Computed values

r²SCAN gives Be2P2Sr(103) surface (I4/mmm) a surface formation energy of 0.6 J m⁻².
r²SCAN predicts that Cu5InSc12(211) surface (Immm) has a surface formation energy of 1.5 J m⁻².
r²SCAN gives GeNb6Sb(312) surface (Pm-3) a surface formation energy of 2.1 J m⁻².
r²SCAN gives BiCs12Hg12Sb11Se36(31-1) surface (Cm) (remark: perhaps lowered by a distortion) a surface formation energy of 0.2 J m⁻².
GGA-PBEsol predicts that orthorhombic palladium monogermanide(001) surface has a surface formation energy of 1.3 J m⁻².
r2SCAN+rVV10 gives Mg4Se3Te(010) surface (Pmn21) a surface formation energy of 0.5 J m⁻².
r²SCAN gives Ca3Cl2O4Si(10-2) surface (P21/c) a surface formation energy of 0.7 J m⁻².
r2SCAN+rVV10 gives Ba5Nb4O15(0001) surface (P-3m1) a surface formation energy of 0.8 J m⁻².
r²SCAN predicts that Bi2Ce3S(10-13) surface (P-3m1) has a surface formation energy of 0.7 J m⁻².
r²SCAN gives Al16O40TcTi7(010) surface (Fmm2) a surface formation energy of 2.8 J m⁻².
r2SCAN+U+rVV10 gives O3TiV(11-23) surface (R3c) a surface formation energy of 1.8 J m⁻².
r²SCAN predicts that the (10-10) surface of Sc5Pt3 (P63/mcm) has a surface formation energy of 1.4 J m⁻².
r2SCAN+rVV10 gives CdHg2MgTe4(001) surface (I-42m) (alt. termination) a surface formation energy of 0.9 J m⁻².
r²SCAN gives Pb3TeZr5(10-10) surface (P63/mcm) a surface formation energy of 1.1 J m⁻².
r2SCAN+rVV10 gives AgInSe4Sn(121) surface (I-4) (remark: may be polar) a surface formation energy of 0.6 J m⁻².
r²SCAN gives Pt3Sb4Sn2(001) surface (Pm) a surface formation energy of 0.9 J m⁻².